Computed values

According to r2SCAN meta-GGA, KReBr₆ (space group No. 148) has a cell volume per atom of 33.4 Å3/atom.
At the DFT (PBEsol) level, Ba₂Mn₃Sb₂O₂ (space group No. 139) shows a magnetization M of 0.91 μB/atom.
At the r2SCAN meta-GGA level, Co₇Sn (space group No. 225) (remark: doubtful: it includes the strain energy of another functional's geometry) shows a ΔEf of 0.15 eV atom⁻¹.
According to DFT (PBEsol), SnTe₂ (space group No. 205) (remark: doubtful) has a mean density of states in a window of roughly ±0.4 eV centred on EF of 0.570 states/eV per atom.
At the HSE06+D3 level, BiSb₃S₂Se₂Te₂ (space group No. 6) (-2.4% uniaxial strain along [100]) shows a calculated minimum direct band gap of 0.686 eV, an energy relative to the unstrained structure of 3.327 meV atom⁻¹ and a uniaxial tensile stress (negative in compression) of -1.530 GPa.
According to rev-vdW-DF2, RuCu₂O₅ (space group No. 107) (-1.6% biaxial strain in the (001) plane) has a strain perpendicular to the (001) plane of 2.280 %.
At the HSE06+D3(BJ) level, ZrTaSTe₃ (space group No. 156) (+3% biaxial strain in the (0001) plane) shows a mean density of states in a window of roughly ±0.2 eV centred on EF of 0.505 states/eV per atom, an energy relative to the unstrained structure of 18.50 meV atom⁻¹ and a mean in-plane normal stress in the tension-positive convention of 3.783 GPa.
At the r2SCAN-L level, Mg2ZnAl (space group Pm) shows a mean density of states in a window of roughly ±0.4 eV centred on EF of 0.342 states/eV per atom.
According to DFT (PBEsol), LiCoN (space group Pmn21) (+3% biaxial strain in the (010) plane) has a R(589 nm) of 58.12 %, an optical constant n at 589 nm of 3.073, an imaginary part of the refractive index at 589 nm of 3.572, an optical constant n at 193 nm of 1.525 and an imaginary part of the refractive index at 193 nm of 1.632.
According to r2SCAN+D3(BJ), LiAg₂PCl₆ (space group No. 146) (-1% biaxial strain in the (0001) plane) has a cell volume per atom of 31.1 Å3/atom.
According to rVV10, C₂H₆Se₆ (space group No. 14) (-1.5% uniaxial strain along [010]) has a calculated electronic band gap of 0.33 eV.
At the r2SCAN meta-GGA level, MgSc₃Au₂ (space group No. 123) shows a mean density of states in a window of roughly ±0.2 eV centred on EF of 0.740 states/eV per atom.
According to PET-OMat-S (machine-learned potential), Al₄N₃P (space group No. 38) has a lowest q = 0 optical phonon frequency ν_opt (minus sign if imaginary) of 165.8 1/cm.
According to DFT (PBEsol), InScZnO₄ (space group No. 160) has an electron effective mass of 0.26 mₑ.
According to DFT (PBEsol), VCo2Sn (space group Fm-3m) has an elastic Debye temperature θD of 398.2 K.
At the r2SCAN meta-GGA level, MnAl₆Ge₂ (space group No. 189) shows a crystal density of 4.238 g cm⁻³, a mean NN distance of 2.507 Å, a lattice constant a of 6.865 Å, a unit cell dimension c of 3.476 Å and a mean bond length between the Ge site and its 9 nearest neighbours of 2.731 Å.